Simulation summary

A C atom (bonded to H, 2 C and Co, and to Ru of the surface) of intact adsorbed CoCp2 on clean (110)-oriented RuAl surface (surface concentration Γ = 1.00 nm⁻²) was studied in RPBE ΔSCF on r2SCAN+rVV10 geometries (remark: not checked against measurements; partly dissociated, with a bond stretched by over 18%; may be in another magnetic state; at best metastable, as a reacted form is lower), where its work-function-corrected C 1s binding energy shift vs. C with 4 bonded H neighbours in CH₄ vapour (Φ of the adsorbate-free surface added) equals -2.06 eV.
A B interstitial defect in V₂N (divanadium nitride) (P-31m) (stablest configuration, B reservoir: α-rhombohedral B) was studied in r2SCAN+rVV10 on rescaled r2SCAN geometries (remark: not checked against measurements; the lowest interstitial has a host atom off its site, which may take a high barrier to reach; in the undisturbed crystal it would dissolve less, bind to vacancies more strongly and perhaps move faster), where its E_sol (no ZPE) equals 0.62 eV.
Within HSE06, a substitutional Te dopant neighboring a substitutional Se dopant in Si (silicon) (overall spin moment 0 μB when the defect charge is +2, 1 μB when it is +1) (remark: such barriers missed their lab check, and real ones can be far lower) is found to have a Marcus barrier for electron capture in charge state +2 of 0.78 eV.
Within PBEsol molecular dynamics, one impact of a neutral 25 eV Ar atom on bare (100)-oriented TiN surface (0° incidence, aimed 0.1 Å from the midpoint of the widest opening between the uppermost atoms, line of flight 1.40 Å from a top-layer N atom and 1.58 Å from a second top-layer N atom, T_slab = 0 K) (remark: not checked against measurements; one trajectory, not a mean) is found to have a largest depth attained by Ar along the inward normal from the uppermost host atom (negative above it) of -0.36 Å and a greatest recoil energy of any of the slab's atoms of 4.15 eV.
The band of the skeletal bend at N bonded to two C, Ru and Ta (mixed with the skeletal bend at Ta bonded to four N and three Ru; the lower in wavenumber of 2 such; 3 modes per cell) at the reacting site after the step Ta(NMe2)5 → Ta(NMe2)4* + NMe2* on bare (0001)-oriented Ru (cell area 1.0 nm²) was studied in rev-vdW-DF2 (remark: such values missed their lab check in r2SCAN+rVV10; the product may have lower forms), where its harmonic band position averaged over modes with intensities as weights equals 461 cm-1.
R3m-structured InGaZnO₄ with 4.9×10²⁰ W atoms per cubic centimeter in place of 4% of its Ga atoms (Ga and Zn in different layers, q = 0 dopant with periodic images, r2SCAN lattice of the undoped host, site point group 3m, no SOC) was studied in r²SCAN (remark: not checked against measurements; another form is close in energy, and other methods may prefer it), where its Fermi energy above the conduction band edge for jellium doping of the pure host to the same electron density equals 0.789 eV.
A Tc dopant on a Sn site in rutile tin dioxide (overall spin moment 1 μB when the defect charge is +2, 2 μB when it is +1) was studied in HISS (remark: this method missed its lab check), where its (+/2+) thermodynamic transition level above the valence band edge equals 1.00 eV and its (+/2+) thermodynamic transition level below the conduction band edge equals 3.05 eV.
An In vacancy neighboring a F dopant on an O site in c-indium(III) oxide (In site with O coordination number 6 and average bond distance 2.19 Å, supercell moment 1 μB for charge -1, 0 μB for charge -2) was studied in HISS (remark: one charge is never the lowest (negative U); the host also self-traps holes; such barriers missed their lab check, and real ones can be far lower), where its nonradiative hole capture barrier in the Marcus approximation, charge state -2 before capture equals 0.14 eV.
Within LDA, polar orthorhombic Hf₀.₅Zr₀.₅O₂ (space group 29) with a cation-site Ti fraction of 12.5% (0% biaxially strained (111) film, disorder represented by a single Hf₁₄Zr₁₄Ti₄O₆₄ SQS, concerted polarization flip, polar and spacer layers exchanging roles) (remark: not checked against measurements; another path to the same state is lower) is found to have a polarisation switching barrier of 86.3 meV per formula unit.
Within r2SCAN molecular dynamics, the recoil ejection of HfCl4 from the surface of surface of amorphous HfO₂, initially bare, where 7.5 O per nm² are each replaced by 2 Cl (HfCl₄ with its shared ligands kicked outward normal to the surface, its Hf bonded to 2 surface Cl atoms and its Cl atoms making 1 bonds to surface Hf, Hf 1.39 Å under the uppermost atom, 1.19 nm², 0 K, one run at 5.693 eV recoil) (remark: a learned potential made the glass) is found to have a maximum atomic displacement in the slab as the HfCl₄ clears the surface of 5.73 Å.
Within r2SCAN+rVV10//rev-vdW-DF2, ScCp2Cl adsorbed on Al/Sc-terminated Al3Sc(111) precovered with 10.3 Sc per nm² (2.03 nm² cell) (remark: the same calculation in rev-vdW-DF2 missed its lab check on clean surfaces; the program warned about an electronic state; an adsorbed state may be short-lived; it may split as it lands; it binds differently on the clean surface) is found to have a weakening of adsorption relative to the clean surface (positive if weaker) of -1.96 eV.
the reaction 3 HfF4(g) + 4 NH3(g) → Hf3N4(s) + 12 HF(g) was studied in rev-vdW-DF2 (remark: this method missed its lab check, putting depositions too far uphill), where its reaction energy (electronic) equals 10.54 eV, its Gibbs free energy of reaction at 200 °C and 1 bar partial pressure of each gas equals 7.65 eV, its Gibbs free energy of reaction at 300 °C and 1 bar partial pressure of each gas equals 7.13 eV and its Gibbs free energy of reaction at 400 °C and 1 bar partial pressure of each gas equals 6.59 eV.
A B atom (in B2H5; bonded to 3 H and B, and to 3 W of the surface) of the adsorbed product of the step B2H6 → H* + B2H5* (B2H6 dissociates at its B-H bond) on bare W(110) (coverage 0.88 per nm²) was studied in PBEsol ΔSCF on r2SCAN+rVV10 geometries (remark: not checked against measurements; the product may have lower forms), where its vacuum-referenced B 1s binding-energy shift (work function of the adsorbate-free surface added) vs. gas-phase B₂H₆ (B bonded to 4 H and B) equals -2.18 eV.
Within HSE06, a N dopant on an O site neighboring a La dopant on a Zr site in zircon (ZrSiO₄) (charge 0, spin 1, about Cs symmetry, nucleus: Si with 3 O at 1.58 to 1.60 Å and 1 N at 1.79 Å, 1.79 Å from the atom with the most spin) (remark: the ground state is unsure) is found to have a ∫(ρ↑ − ρ↓) dV over the atom's Voronoi cell of 0.001 electrons, a PAW-sphere s spin population of the atom of -0.006 electrons, a spin-up minus spin-down p occupation in the atom's PAW sphere of -0.015 electrons and a d contribution to the site's PAW-sphere spin magnetisation of 0.005 electrons.
Within HSE06, a N vacancy neighboring a Zr dopant on an Al site in AlN (aluminum nitride) (charge -1, spin 1/2, about Cs symmetry, nucleus: N with 4 Al at 1.88 to 1.92 Å, 4.12 Å from the atom with the most spin, mean of 2 alike) is found to have an isotropic part of the nitrogen-14 hyperfine tensor of 3.08 MHz, a dipolar hyperfine coupling T of ¹⁴N (A∥ = A_iso + 2T) of 0.58 MHz, a ¹⁴N quadrupole coupling constant e²qQ/h of -0.13 MHz, an EFG asymmetry parameter η of 0.54, a ∫(ρ↑ − ρ↓) dV over the atom's Voronoi cell of 0.011 electrons and a PAW-sphere s spin population of the atom of 0.001 electrons.
An O atom (neighbours Zn at 1.89 Å (which has 4 O), Zn at 1.91 Å (4 O), In at 2.19 Å (6 O), Zn at 2.45 Å (5 O); 3.4 Å from the defect) at an O vacancy holding one H (charge 0; as H on metal; the missing O was bonded to 1 In and 2 Zn; nearest metals Zn at 1.9 Å, In at 2.2 Å, Zn at 2.2 Å, In at 2.8 Å and Zn at 3.1 Å) in a-InGaZnO (In:Ga:Zn = 2:1:3) was studied in r²SCAN (remark: not checked against measurements; a learned potential made the glass; it may ionize in a larger cell; this form is never the stable one in HSE06), where its Fermi contact coupling A_iso of ¹⁷O equals -29.3 MHz, its ¹⁷O hyperfine coupling Axx (smallest-magnitude principal value) equals -22.0 MHz, its principal ¹⁷O HFCC (middle in magnitude) equals -22.1 MHz and its largest-magnitude ¹⁷O A-tensor principal component equals -43.9 MHz.
Within r2SCAN+rVV10, a surface O atom (bonded to H and Si, and to Si of the adsorbate; donating an H bond to O; 0.1 Å above the adsorbate-free surface's top heavy atom) beside intact adsorbed SiCl2 on α-quartz SiO2(0001) with 9.7 geminal silanols per nm² (coverage 0.70 per nm²) is found to have an interatomic distance between bonded O and H atoms of 1.00 Å, an interatomic distance between bonded O and Si atoms of 1.68 Å, an O–Si bond length to the adsorbate of 1.97 Å and a H···O distance of the donated hydrogen bond of 1.76 Å.
Ta at the coincidence interface of Ir(111) with Ta-terminated WC-type TaN(0001) (1 solute per 1.02 nm², 16:13 surface unit cell match, twist angle 13.9°, TaN strain 2.7% and 2.7%) was studied in PBEsol (remark: not checked against measurements; an idealized interface, with no sites tried inside the TaN), where its solute segregation energy to the lowest-energy site from a substitutional site in bulk Ir (negative if bound) equals 0.09 eV.
an intact Hf-O bond near the interface of amorphous HfO₂ on single-layer MoS₂ (2.1 Å into the amorphous HfO2 from interface 1, total charge 0, reaction: Hf-O + HF → Hf-F + H-O) was studied in HSE06+D3(BJ) (remark: one path at one site in one model; the start was held apart, and is no minimum; a doubtful saddle; no saddle lies above both ends; not checked against measurements), where its activation barrier in the forward direction equals 0.00 eV.
An ordered alloy with Ru on 1 of 16 Mo sites in Mo (molybdenum) (Im-3m) (charge-neutral Mo₁₅Ru cell with Pm-3m symmetry, uniaxial tensile loading along [100], all other stress components relaxed to zero) was studied in r²SCAN, where its E_strain at tensile strain ε = 12.5% equals 208.3 meV atom⁻¹, its E_strain at tensile strain ε = 13.8% equals 239.4 meV atom⁻¹ and its E_strain at tensile strain ε = 15% equals 268.9 meV atom⁻¹.
Within r2SCAN+rVV10, TaCl₅/wz-ZnO(10-10), hydroxylated (terminal OH: 3.0 nm⁻², bridging OH: 3.0 nm⁻², H₂O: 3.0 nm⁻²) (non-dissociative adsorption, θ = 0.75 nm⁻²) (remark: a bond of the surface opens) is found to have a deformation energy of the substrate of 3.22 eV, a distortion energy of the adsorbate, E_dist,ads of 1.75 eV, a ΔE_int of the deformed adsorbate and slab of -7.55 eV, a non-local dispersion part of the adsorption energy of -0.57 eV, a change in zero-point energy upon adsorption of 0.01 eV and a top harmonic vibrational wavenumber of the adsorbate of 390 cm-1.
The recoil ejection of AlCl from the surface of clean Al(110) + 4.4 Cl/nm² (kick along the outward normal to the group fragment of 1 Al and 1 Cl as a whole with ligands that it shared with its neighbours, which has 7 Al-Al, 1 Al-Cl and 1 Cl-Al bonds to the surface and whose Al lies 2.12 Å below the highest atom, 0.90 nm² cell at 0 K, one trajectory after a recoil of 3.208 eV) was studied in r2SCAN molecular dynamics, where its kinetic energy of the fragment of 1 Al and 1 Cl along the normal (at 17.05 fs) equals 2.48 eV, its kinetic energy of the fragment of 1 Al and 1 Cl along the normal (at 40.2 fs) equals 1.42 eV, its kinetic energy of the fragment of 1 Al and 1 Cl along the normal (at 64.8 fs) equals 1.29 eV, its kinetic energy of the fragment of 1 Al and 1 Cl along the normal (at 89.43 fs) equals 1.17 eV, its kinetic energy of the fragment of 1 Al and 1 Cl along the normal (at 116.7 fs) equals 0.94 eV and its kinetic energy of the fragment of 1 Al and 1 Cl along the normal (at 147.87 fs) equals 0.64 eV.
A N interstitial defect in wurtzite beryllium oxide (P6₃mc) (-1 charge state, 1 × 10²⁰ defects per cm³, excluding phonon scattering by free carriers) was studied in r2SCAN + T-matrix and Boltzmann transport (remark: this method missed its lab check on dopants that give free carriers; the defect's scattering is probably a little low), where its mode-averaged phonon-defect scattering rate at 3 THz with only the interatomic force constants (IFCs) perturbed equals 2.6 ns⁻¹, its mode-averaged phonon-defect scattering rate at 4 THz with only the interatomic force constants (IFCs) perturbed equals 9.8 ns⁻¹, its mode-averaged phonon-defect scattering rate at 6 THz with only the interatomic force constants (IFCs) perturbed equals 160 ns⁻¹, its mode-averaged phonon-defect scattering rate at 8 THz with only the interatomic force constants (IFCs) perturbed equals 160 ns⁻¹, its mode-averaged phonon-defect scattering rate at 12 THz with only the interatomic force constants (IFCs) perturbed equals 130 ns⁻¹ and its mode-averaged phonon-defect scattering rate at 16 THz with only the interatomic force constants (IFCs) perturbed equals 140 ns⁻¹.
Within LAK on r2SCAN geometries, an O atom (bonded to 3 In and 1 Ga; 3.62 Å from the defect) at an O vacancy (charge +2; the missing O was bonded to 2 Ga; nearest metals Ga at 1.9 Å, Ga at 2.7 Å, Ga at 2.8 Å, In at 2.8 Å and Ga at 3.1 Å) in amorphous In-Ga oxide (In:Ga = 1:2) (remark: such values missed their lab check; a learned potential made the glass; the sign means little, as η is near 1) is found to have a ¹⁷O quadrupole coupling C_Q (eQV_zz/h) of -2.05 MHz.